DFT results

1. amorphous In-Ga-Zn oxide (In:Ga:Zn = 3:1:1), O atom (of those within 4 Å) whose 1s level changes most at an O vacancy (charge +2): LAK on r²SCAN geometries (remark: such values missed their lab check; a learned potential made the glass; some sites aren't minima in HSE06; some sites include a lasting rearrangement of the glass) size of the quadrupole coupling C_Q of ¹⁷O (mean over 16 sites) 3.67 MHz, size of the quadrupole coupling C_Q of ¹⁷O (lowest of 16 sites) 1.23 MHz, size of the quadrupole coupling C_Q of ¹⁷O (highest of 16 sites) 6.33 MHz, scatter (1σ) of the size of the quadrupole coupling C_Q of ¹⁷O (over 16 sites) 1.46 MHz, size of the quadrupole coupling C_Q of ¹⁷O (mean over the 3 sites where it's bonded to 2 In and 1 Ga) 5.21 MHz, size of the quadrupole coupling C_Q of ¹⁷O (mean over the 3 sites where it's bonded to 3 In) 5.20 MHz
2. α-quartz GeO2 [P3121], vacancy of Ge, charge 0: DFT (r2SCAN) (remark: such values missed their lab check) initial-state O 1s binding-energy shift from the perfect crystal (one atom 1.1 Å from the defect's centre) -0.11 eV, initial-state O 1s binding-energy shift from the perfect crystal (one atom 1.5 Å from the defect's centre) 3.15 eV, initial-state O 1s binding-energy shift from the perfect crystal (one atom 1.9 Å from the defect's centre, the lower in value of 2 sorts there) 1.16 eV, initial-state O 1s binding-energy shift from the perfect crystal (one atom 1.9 Å from the defect's centre, the higher in value of 2 sorts there) 1.60 eV, initial-state Ge 2p binding-energy shift from the perfect crystal (one atom 2.2 Å from the defect's centre) 0.35 eV, initial-state Ge 2p binding-energy shift from the perfect crystal (one atom 2.5 Å from the defect's centre) 0.25 eV
3. a-SiO₂ with an OH site density of 4.1 sites/nm², inhibitor layer of (dimethylamino)dimethyl(octyl)silane (bound by SiMe2(nOct)(NMe2) + H* → SiC10H23* + C2H7N), 1.45 nm² cell: optB88-vdW//r²SCAN+rVV10 (remark: r2SCAN+rVV10 missed its lab check on layers' densities and losses; one patch of a glass that a learned potential made; the slab has a lower form) saturation coverage (until sites run out or further molecules gain over 0.6 eV less than the first) 2.8 molecules per nm²
4. Bi-substituted polar orthorhombic HfO₂ with Bi on 12.5% of cation sites and 3.12% of the O sites vacant to compensate it, stress-free, one quasi-random Hf28Bi4O62 cell: DFT-PBEsol (remark: not checked against measurements) mean optical permittivity 5.36
5. hexagonal BaAg₅ [P6/mmm], (0001) top surface, current along [11-20], single crystal with fully diffuse surfaces: r²SCAN + a Boltzmann size-effect model (remark: not checked against measurements; its bulk resistivity comes from a calculation that missed its lab check) square-wire resistivity at 295 K (5 nm wide) 77.4 μΩ cm, square-wire resistivity at 295 K (10 nm wide) 58.3 μΩ cm, square-wire resistivity at 295 K (20 nm wide) 47.9 μΩ cm
6. α-gallium(III) nitride, Mn dopant on a Ga site (Mn_{Ga}), charge +2, spin 1, about C3v symmetry, nucleus: Mn with 4 N at 1.81 Å, part of the defect and with the most spin: hybrid DFT (HSE06) (remark: transition-metal guests' couplings missed their lab check; the orbital term is left out, and may be large) isotropic ⁵⁵Mn hyperfine coupling a -70.7 MHz, axial ⁵⁵Mn hyperfine coupling b (A∥ = a + 2b) 2.42 MHz
7. the gas-phase dissociative electron attachment e⁻ + CHBrI2 → CHI2⁻ + Br: B2GP-PLYP-D3(BJ)//ωB97X-D3(BJ) (remark: not checked against measurements) thermochemical threshold energy at 0 K 0.65 eV
8. unsupported (110) nanosheet comprising 6 cationic layers of t-Hf₀.₅Zr₀.₅O₂ (P42/nmc), indexed on a 3.6 × 3.6 × 5.2 Å cell, Hf and Zr in alternate planes, with 2 NH3 taken up on each face per 26 Å² cell: HSE06 on r²SCAN+rVV10 geometries (remark: not checked against measurements; it may have no barrier to the lower form; sensitive to the arrangement of H; only metastable; the k-mesh can miss a band edge) ionisation energy (mean of both faces) 5.54 eV, electron affinity (mean of both faces) 0.75 eV, theoretical band gap (counting any surface states) 4.8 eV
9. a proton bound to O at the 180° domain wall on (010) in polar orthorhombic (Pca21) ZrO2, with the tetragonal pattern kept and the polar layers in register, charge +1, defect at (0.25, 0.75, 0.25) of the non-polar parent's cell, 3-fold O site, one defect per 54 Å² of wall: LDA on r²SCAN+rVV10 geometries (remark: not checked against measurements; the proton changes its anion as the wall passes; uncorrected for its images' field, which can attract the wall) size of its energy difference between the two domains 0.008 eV
10. interstitial H near the interface of SiO2 on Si(001) under 1.5% biaxial compression, 8.3 Å into the Si from interface 1, bonded to 2 Si at charge +1, bonded to 1 Si at charge -1: TASK (remark: one site in one model; the same calculation in HSE06 missed its lab check) transition level above valence band of Si (+1/-1) 0.50 eV
11. gas-phase reaction Hf(CH3O)(MeCp)2(CH3) + SiH3NHSiH3 → Hf(N(SiH3)2)(MeCp)2(CH3) + CH3OH, second reactant: a molecular model of an imide bridge; surface modeled: silicon nitride: transition-state theory with Eckart tunneling on PW6B95-D3(BJ)//ωB97X-D3(BJ) (remark: not checked against measurements) log10 of the rate constant in cm³ molecule⁻¹ s⁻¹ (100 °C, high-pressure limit) -24.9, log10 of the rate constant in cm³ molecule⁻¹ s⁻¹ (200 °C, high-pressure limit) -23.4, log10 of the rate constant in cm³ molecule⁻¹ s⁻¹ (300 °C, high-pressure limit) -22.3, log10 of the rate constant in cm³ molecule⁻¹ s⁻¹ (400 °C, high-pressure limit) -21.5
12. gas-phase dissociative electron attachment e⁻ + TiCpCl3 → TiCpCl2⁻ + Cl: r²SCAN-D4//ωB97X-D3(BJ) (remark: not checked against measurements) thermochemical threshold energy at 0 K 2.50 eV
13. InGaZnO₄ in a low-density amorphous state at 4.75 g/cm³, O atom (bonded to 2 Ga and 1 Zn; 3.52 Å from the defect) at an O vacancy (charge +2; the missing O was bonded to 1 In, 1 Ga and 1 Zn; nearest metals Zn at 1.9 Å, In at 2.2 Å, Ga at 2.5 Å, Ga at 3.2 Å and Ga at 3.3 Å): HSE06 on r²SCAN geometries (remark: such values missed their lab check; a learned potential made the glass) quadrupole coupling C_Q of ¹⁷O -5.22 MHz
14. the reaction Rh(hfac)(CO)2(g) + 7 H2O(g) → Rh(s) + CF3CHO(g) + 5 CO2(g) + 11/2 H2(g) + 3 HF(g), hfac: hexafluoroacetylacetonate: CCSD(T) with measured sublimation enthalpies reaction enthalpy at 298 K 0.24 eV
15. free-standing β-Ga₂O₃ (-201) slab (C2/m phase) with 6 cation layers, indexed on a 12.2 × 3.0 × 5.8 Å cell, 2×1 cell, with 6 H2O taken up on each face per 45 Å² cell: LDA on r²SCAN+rVV10 geometries (remark: the same calculation in r2SCAN+rVV10 missed its lab check) surface energy (mean of both faces, relative to the crystal and free H2O at 0 K) -1.8 J/m2, energy change from the bare film (per H2O taken up, negative if favorable) -1.326 eV
16. gas-phase dissociative electron attachment e⁻ + Ag(Me-amd) → Ag + Me-amd⁻, Me-amd: N,N'-dimethylacetamidinato: ωB97M-V//ωB97X-D3(BJ) (remark: not checked against measurements) thermochemical threshold energy at 0 K 0.34 eV
17. diamond cubic Si [Fd-3m], Fe on Si's site, charge -1, 1 unpaired electron, no free-carrier scattering, 1e20 defects/cm³: PBEsol (partly with r²SCAN force constants) + T-matrix and Boltzmann transport (remark: the same calculation in r2SCAN missed its lab check on dopants that give free carriers; leaves out scattering by the defect's spin or reorientation; rough, as its electronic state depends on the k-points) mean phonon-defect scattering rate from the force-constant change alone (1 THz) 10 ns⁻¹, mean phonon-defect scattering rate from the force-constant change alone (1.5 THz) 410 ns⁻¹, mean phonon-defect scattering rate from the force-constant change alone (2 THz) 240 ns⁻¹, mean phonon-defect scattering rate from the force-constant change alone (3 THz) 67 ns⁻¹, mean phonon-defect scattering rate from the force-constant change alone (4 THz) 94 ns⁻¹, mean phonon-defect scattering rate from the force-constant change alone (6 THz) 91 ns⁻¹
18. a-In-Ga-O (cation ratio In:Ga = 1:1), O atom (bonded to 1 In and 2 Ga at 1.83 to 2.10 Å), defect-free, quenched sample 4: DFT (r2SCAN) (remark: such values missed their lab check; a learned potential made the glass) quadrupole coupling C_Q of ¹⁷O 6.33 MHz, field-gradient asymmetry η 0.47
19. a-In-Zn-O (cation ratio In:Zn = 1:2), O atom (bonded to 2 In and 3 Zn at 2.11 to 2.25 Å), defect-free, quenched sample 1: r²SCAN with semicore states (remark: such values missed their lab check; a learned potential made the glass) quadrupole coupling C_Q of ¹⁷O 2.46 MHz
20. freestanding (010)-oriented antipolar Pbca ZrO₂ thin film with a thickness of 2 cation layers, indexed on a 10.1 × 5.3 × 5.1 Å cell, bare: LDA on r²SCAN+rVV10 geometries (remark: not checked against measurements) energy of the crystal that it was cut from relative to the bulk monoclinic (P21/c) phase 26.4 meV per cation
21. zinc-blende gallium(III) phosphide [F-43m], P-on-Ga antisite (P_{Ga}), in its lowest form at each charge: DD-r²SCAN (remark: not checked against measurements) relaxation volume (charge +2, Fermi level at the valence band top) -1.7 Å³, relaxation volume (charge +2, Fermi level at the conduction band bottom) -7.4 Å³, slope of the formation energy with tensile biaxial strain in the (001) plane (charge +2, Fermi level at the valence band top) 11 meV/%, slope of the formation energy with tensile strain under uniaxial stress along [110] (charge +2, Fermi level at the valence band top) 5 meV/%
22. gas-phase reaction PhEt → cyclo[C(CH2)CHCHCHCHCH] + CH3, PhEt: ethylbenzene: r²SCAN-D4//PBE0-D3(BJ) reaction enthalpy at 298 K 286.4 kJ/mol
23. parallel bilayer of boron phosphide on MoS2 midway between AbA Bc and AbA Ca stacking, sites lettered from the bottom, anions in capitals, strained to a common lattice: optB86b-vdW (remark: not checked against measurements; sensitive to the choice of valence shells) energy relative to AbA Bc stacking 26.67 meV per unit cell, interlayer spacing between the facing atomic planes 3.440 Å
24. gaseous Ni(PF3)3, name: tris(trifluorophosphine)nickel: B2GP-PLYP-D3(BJ)//ωB97X-D3(BJ) (remark: not checked against measurements) vertical electron affinity 1.42 eV, adiabatic electron affinity 1.84 eV, anion vertical detachment energy 2.33 eV
25. Ir(111), with a quarter layer of O in fcc hollows (2×2), O atom (bonded to Ru, and to Ir of the surface; one of 3 alike) of intact adsorbed RuO4, coverage 0.98 per nm²: PBEsol ΔSCF on r²SCAN+rVV10 geometries (remark: not checked against measurements; a bond of the surface opens) core-level O 1s binding-energy shift (relative to O bonded to Ru in gaseous RuO4, after adding the adsorbate-free surface's work function) -3.71 eV
26. the gas-phase dissociative electron attachment e⁻ + PbOF2 → PbOF + F⁻: ωB97M-V//ωB97X-D3(BJ) (remark: not checked against measurements) thermochemical threshold energy at 0 K -1.17 eV
27. bare TiN(100) slab, reaction [C4H7O]* + Ru(PhEt)(Et-chd) → [C4H7O]Ru(PhEt)* + Et-chd (Ru(PhEt)(Et-chd) = (1-ethyl-1,4-cyclohexadiene)(ethylbenzene)ruthenium) at a full inhibitor layer of butanal (bound by butanal → C4H7O* + ½ H2; 5.6 per nm²), 1.78 nm² cell, gas at 10 Pa: transition-state theory on r²SCAN+rVV10 (remark: not checked against measurements; from a constrained structure, not a true saddle; its electronic state is in doubt; with estimated vibrations) Arrhenius activation energy of the reaction from the adsorbed state (250 °C) 5.03 eV, log10 of the prefactor of the reaction from the adsorbed state in s⁻¹ (250 °C) 13.9, log10 of the rate constant of the reaction from the adsorbed state in s⁻¹ (250 °C) -34.6
28. an isolated pair of neutral Na and Cs atoms, lowest electronic state found, classical scattering by the repulsive part of the potential, by centre-of-mass energy: scalar-relativistic CCSD(T) (remark: not checked against measurements) momentum-transfer cross section (at 100 eV) 3.97 Å², momentum-transfer cross section (at 300 eV) 2.27 Å², momentum-transfer cross section (at 1000 eV) 1.14 Å²
29. amorphous Si₅₂N₅₆H₁₆ (a model of Si-rich SiN:H at 13 at.% H concentration), reaction Si-N + H2O → Si-OH + H-N of one molecule with one Si-N bond, at one 1.75 Å bond picked as typical, with the attacked Si bonded to 1 H and 3 N, and the leaving N to 3 Si at angles of 108° and 125° to the bond, before the molecule comes: r²SCAN+rVV10 (remark: the glass is a bond-switching model) Bader charge of the attacked Si 3.00 e, Bader charge of the leaving N -2.33 e
30. hexagonal Zr₅AgIn₃ [P6₃/mcm], r2SCAN structure: hybrid DFT (HSE06) product ρλ of resistivity and mean free path (constant mean free path, along a) 33.1 ×10⁻¹⁶ Ω m², product ρλ of resistivity and mean free path (constant mean free path, along c) 10.2 ×10⁻¹⁶ Ω m², product ρλ of resistivity and mean free path (constant mean free path, from the conductivity's mean over directions) 18.9 ×10⁻¹⁶ Ω m²
31. a-In–Ga–Zn–O with cation ratio In:Ga:Zn = 1:3:6, O atom (bonded to 1 Ga and 3 Zn; 3.90 Å from the defect) at interstitial H (charge +1; as a hydroxyl; nearest metals Ga at 2.4 Å, In at 2.6 Å, In at 2.6 Å, Zn at 2.7 Å and Zn at 2.9 Å): DFT (r2SCAN) (remark: such values missed their lab check; a learned potential made the glass) quadrupole coupling C_Q of ¹⁷O -1.14 MHz, field-gradient asymmetry η 0.67
32. gaseous pentaethoxoniobium (Nb(OEt)5), Nb atom (bonded to 5 O), isolated molecule: HSE06 ΔSCF on r²SCAN+rVV10 geometries (remark: its lab check passed, but lacked some of these elements; less sure for a transition metal in a compound) core-level Nb 3d5/2 binding-energy shift (relative to Nb bonded to 5 Cl in gaseous NbCl5) -2.50 eV